Computed values

* hydroxylated monoclinic HfO2(-111), with 2.3 terminal OH and 2.3 bridging OH per nm², surface Hf atom (bonded to 7 O, and to Cl of the adsorbate; 2.0 Å below the adsorbate-free surface's top heavy atom) beside intact adsorbed Si2Cl6, coverage 0.76 per nm²: HSE06 ΔSCF on r2SCAN+rVV10 geometries (remark: its lab check passed, but had no case like this; partly dissociated, with a bond stretched by over 18%; at best metastable, as a reacted form is lower; less sure for a transition metal in a compound) hafnium 4f7/2 core-electron binding energy shift (ΔCEBE) from the same level in the substrate 0.26 eV